First-principles data

Compound, Case, Theory, Remark, "log10(rate/s⁻¹) per free site, from the gas at 1 Torr and 150 °C", "log10(rate/s⁻¹) per free site, from the gas at 1 Torr and 250 °C", "log10(rate/s⁻¹) per free site, from the gas at 1 Torr and 350 °C", "lg(k/s⁻¹) at 150 °C, reactant already adsorbed", "lg(k/s⁻¹) at 250 °C, reactant already adsorbed", "lg(k/s⁻¹) at 350 °C, reactant already adsorbed"
α-cristobalite SiO₂(101) with an F coverage of 4.9 nm⁻², "ligand transfer F* + AlF(CH3)2 → CH3* + AlF2(CH3), which hands CH3 to a top Si atom (originally bonded to 3 O and 1 F), 1.63 nm² supercell", transition-state theory on HSE06-D3(BJ)//r2SCAN+rVV10, r2SCAN+rVV10 missed its lab check on barriers; a higher saddle may lie on the way, -4.8, -4.0, -3.4, 0.6, 2.6, 3.9